Computed values

4H-SiC, Sb substitutional on C, 4H, hex. C site, net charge +1, 1E+20 defects/cc, excl. free-carrier scattering, orientation avg. by r²SCAN + T-matrix and Boltzmann transport (remark: this method missed its lab check on dopants that give free carriers; the defect's scattering is probably a little low) → lattice thermal conductivity at 300 K (free paths limited by boundaries to 20 nm) 23.9 W/(m K), lattice thermal conductivity at 300 K (free paths limited by boundaries to 100 nm) 48.6 W/(m K), lattice thermal conductivity at 300 K (free paths limited by boundaries to 1000 nm) 76.9 W/(m K)